Calculated properties

| formula | symmetry | case | functional | remark | result |
|---|---|---|---|---|---|
| Cu3AgO2 | R-3m | - | MACE-MPA-0 (machine-learned potential) | - | Debye temperature derived from elastic moduli 125.5 K |
| orthorhombic Ba2FeNbO6 | Pmm2, No. 25 | - | PBE | not the ground state | net spin moment 0.41 μ_B/atom |
| monoclinic MoReS4 | C2/m, No. 12 | 2D sheet, 1 layer | PBE+D3(BJ) | - | density of states within about 0.2 eV of the Fermi energy 0.505 states/eV per atom |
| trigonal Mg5ZnO6 | P31m, No. 157 | - | optB88-vdW | - | volume 12.3 Å3/atom |